Formula	Space group	Case	Functional	Remark	¹¹⁵In isotropic hyperfine constant [MHz]	Axial component of the ¹¹⁵In hyperfine tensor, (A∥ − a_iso)/2 [MHz]
bixbyite In2O3	Ia-3	Os on In's site, charge +1, spin 1, on the In site with 6 O at a mean 2.18 Å, about Ci symmetry, nucleus: In with 6 O at 2.12 to 2.29 Å, 3.36 Å from the atom with the most spin, mean of 2 alike	PBEsol on HSE06 geometries	the isotropic part lacks core polarization	128	4.19